First-principles data

Within HSE06 ΔSCF on r²SCAN+rVV10 geometries, a C atom (in C13H17Hf; bonded to 3 H and Hf) of the adsorbed product of the step O-H* + Hf(MeCp)2Me(OMe) → O-Hf(MeCp)2Me* + MeOH on OH-terminated α-cristobalite SiO2(101) bearing 4.9 single Si–OH groups per square nanometer (at a coverage of 0.61/nm²) (remark: not checked against measurements; the product may have lower forms) is found to have a core-level C 1s binding-energy shift (relative to C bonded to 3 H and Hf in gaseous Hf(MeCp)2Me(OMe)) of 0.61 eV.